Calculated properties

With DFT-PBEsol, we obtain for a two-dimensional crystal of MnGaAlS4 (remark: doubtful: it includes the strain energy of another functional's geometry) a formation energy per atom of -0.65 eV per atom.